First-principles data

According to HSE06+D3, a sheet of PtSSe (R3̄m) (2L) has a calculated smallest direct gap of 2.158 eV.